Simulation summary

vdW-DF gives the (110) surface of LiFe2ZnAs2 in Pmma (3.8 Å film) (remark: doubtful: it includes the strain energy of another functional's geometry) a surface energy of 1.0 J/m^2. DFT-PBE gives the (110) B2 HfRu surface (d_slab = 6.8 Å) (remark: doubtful: it includes the strain energy of another functional's geometry) a surface energy of 2.4 J/m^2. PW91 gives the (100) H1 In1 O2 surface in Pmn21, #31 (d_slab = 10.0 Å) (remark: doubtful: it includes the strain energy of another functional's geometry) a surface energy of 1.2 J/m^2. DFT-PBE gives the (110) Mo1 Si1 Zr1 surface in Fmmm, #69 (d_slab = 8.8 Å) a surface energy of 2.2 J/m^2. PBE+D4 predicts that the (110) surface of chalcopyrite CuInSe2 in I-42d (6.2 Å film) (remark: doubtful: it includes the strain energy of another functional's geometry) has a surface energy of 0.5 J/m^2. DFT-PBE gives the (001) Ag1 Ca1 surface in Cmcm, #63 (d_slab = 11.7 Å) a surface energy of 0.7 J/m^2. DFT (r2SCAN) predicts that the (0001) hexagonal close-packed ruthenium metal surface (d_slab = 4.3 Å) (remark: doubtful: it includes the strain energy of another functional's geometry) has a surface energy of 2.7 J/m^2. DFT-PBEsol gives the (010) titanium monosilicide surface in Cmmm, #65 (d_slab = 16.5 Å) a surface energy of 1.4 J/m^2. WC predicts that the (111) L12 Cu3Au surface (d_slab = 8.6 Å) has a surface energy of 1.6 J/m^2. DFT-PBE gives the (001) N5 Ti4 Zr1 surface in I4/m, #87 (d_slab = 6.4 Å) (remark: doubtful: it includes the strain energy of another functional's geometry) a surface energy of 1.1 J/m^2. DFT-PBEsol gives the (0001) surface of C40 NbSi2 in P6222 (8.8 Å film) a surface energy of 2.5 J/m^2. r2SCAN+rVV10 predicts that the (110) surface of VN in F-43m (13.8 Å film) (remark: doubtful: it includes the strain energy of another functional's geometry) has a surface energy of 1.8 J/m^2.